First-principles data

r²SCAN ΔSCF on r²SCAN+rVV10 geometries gives an F atom (in F5W; bonded to W) of the adsorbed product of the step O-H* + WF6 → O-WF5* + HF on OH/H-terminated Ge(100)-(2×1) (one of each per dimer, all OH on the same side of the dimer row) (adsorbed at an areal density of 0.78/nm²) (remark: not checked against measurements; the product may have lower forms) an initial-state component of the F 1s binding energy shift with respect to F bound to W in gaseous WF$_{6}$ of -1.84 eV.
r²SCAN ΔSCF on r²SCAN+rVV10 geometries predicts that an F atom (bonded to Cl, and to Hf of the surface; F-Cl 1.93 Å, F-surface Hf 2.20 Å) of intact adsorbed ClF3 on clean ($\bar{1}$11)-oriented monoclinic HfO$_{2}$ surface (adsorbed at an areal density of 0.76/nm²) (remark: not checked against measurements; at best metastable, as a reacted form is lower) has an initial-state part of the F 1s shift (relative to F bonded to Cl in gaseous ClF3, 1.71 Å from its heavy neighbour) of -0.17 eV.
r²SCAN ΔSCF on r²SCAN+rVV10 geometries gives an F atom (bonded to Nb; F-Nb 1.84 Å) of intact adsorbed NbF5 on bare Cu(111) (coverage 1.14 per nm²) (remark: not checked against measurements) an initial-state part of the F 1s shift (relative to F bonded to Nb in gaseous NbF5, a mean over 5 such atoms, after adding the adsorbate-free surface's work function) of 0.09 eV.